## MgPbO3 in R3c, at 5 GPa
GGA-PBEsol results
volume: 11.7 Å³/atom

## Ta3Hf2N5 in Amm2
DFT-LDA results
energy of formation: -1.59 eV/atom

## HfZr2SnO8 in C222
mBJ results
calculated band gap: 5.16 eV

## MgCuZnO3 in Cm, at 8 GPa
GGA-PBEsol results
net moment: 0.17 μB/atom

## Ta3V7C6 in P-62m
PET-MAD-S 1.6 (machine-learned potential) results
energy of formation: -0.33 eV/atom

## BiSc3O6 in R3
GGA-PBE results
mean electron mass: 1.35 m_e

## LiCuCl2 in P3m1
GGA-PBEsol results
calculated smallest direct gap: 1.328 eV

## TaTiN2 in P-6m2
GGA-PBE results
energy of formation: -1.29 eV/atom

## La2NiCuSb4 in P-4m2
PET-OMat-S (machine-learned potential) results
elastic constant C11: 112.1 GPa
elastic constant C12: 41.12 GPa
elastic constant C13: 49.84 GPa
elastic constant C33: 80.66 GPa
elastic constant C44: -54.61 GPa

## MoCr2Ge6 in C222
GGA-PBE results
energy of formation: 0.04 eV/atom

## ordered Sc0.5Al0.5N in C2/m, -3% uniaxial strain along [001]
PET-OMat-S (machine-learned potential) results
volume: 9.9 Å³/atom

## TiTaW2Mo4 in P4/mmm
PET-OMAD-S (machine-learned potential) results
shear modulus (Hill average): 80.51 GPa
Young's modulus (Hill average): 217.1 GPa
elastic constant C11: 341.3 GPa
elastic constant C12: 204.1 GPa
elastic constant C13: 168.1 GPa
elastic constant C33: 379.9 GPa

## BaMnPbBi in Imm2
vdW-DF-cx results
calculated band gap: 0.00 eV

## K2AuAs in Cmcm, +1% biaxial strain in the (001) plane
GGA-PBEsol results
remark: doubtful
hole mass (harmonic mean over directions): 1.416 m_e

## RbPb2I5 in I4/mcm
r²SCAN+D3(BJ) results
remark: doubtful: it includes the strain energy of another functional's geometry
energy of formation: -1.23 eV/atom

## MnO in R-3m, +2% uniaxial strain along [11-20]
GGA-PBE results
calculated band gap: 0.98 eV
expt.: unstrained MnO (Fm-3m): band gap = 3.7 eV